Computed values

isolated In adatom on Au(111) by r2SCAN+rVV10 (remark: this method missed its lab check on metal adatoms) → adsorption energy from the free atom (negative if bound) -2.970 eV